DFT results

Crystal, Symmetry, System, Functional, Remark, Substitutional energy [eV]
AgGaSTe, I2_12_12_1, "Bi replacing Te (BiTe), substitution level 1/8", r²SCAN, -, 1.53
SrPdCuAsSb, Cmme, "P replacing As (PAs), substitution level 1/6", PET-MAD-S 1.6 (machine-learned potential), -, 0.03
Cs2Ge3Te5, C2/m, "Ba replacing Cs (BaCs), substitution level 1/6", GGA-PBEsol, -, -1.24
Ta2W3S8Se2, P1, "Sb replacing Ta (SbTa) (site 2 of 2), substitution level 1/4", N12, doubtful: it includes the strain energy of another functional's geometry, 4.91
Cd3HgTe4, Amm2, "S replacing Te (STe) (next to 4 Cd), substitution level 1/16", r²SCAN, -, -0.31
CrPt6Au, P4/mmm, "Ni replacing Au (NiAu), substitution level 1/4", GGA-PBEsol, -, -0.20
Zr4PtGa, I422, "Ta replacing Zr (TaZr), substitution level 1/16", MACE-MPA-0 (machine-learned potential), -, 0.69
ZrIn2Al, I4/mmm, "Si replacing Al (SiAl), substitution level 1/9", r²SCAN, -, 0.10
Ga3AlAs2Sb2, Pm, "In replacing Ga (InGa) (site 3 of 3), substitution level 1/12", SCAN+rVV10, doubtful: it includes the strain energy of another functional's geometry, 0.33
Rh5Ge7, I4mm, "Pb replacing Ge (PbGe) (site 1 of 3), substitution level 1/21", PET-OMat-S (machine-learned potential), -, 1.00
HfVMn4, F-43m, "Ta replacing Hf (Ta_Hf), substitution level 1/4", vdW-DF2, doubtful: it includes the strain energy of another functional's geometry, 0.26
CsAuZnTe2, C2/m, "Cu replacing Zn (CuZn), substitution level 1/6", r²SCAN, -, 1.43
YbH2O2Cl, P2_1/m, "S replacing Cl (SCl), substitution level 1/4", r²SCAN, doubtful, 1.86
AgCu3Al6, P3m1, "Pb substituting for Al (site 2 of 6), 1 in 18", optB88-vdW, doubtful: it includes the strain energy of another functional's geometry, 1.12
Rb3KAu2Sb2, Pm, "Na replacing Rb (NaRb) (site 1 of 3), substitution level 1/12", optB88-vdW, doubtful: it includes the strain energy of another functional's geometry, 0.44
LaIr2B2N, I4/mmm, "P replacing N (PN), substitution level 1/5", GGA-PBEsol, -, 2.12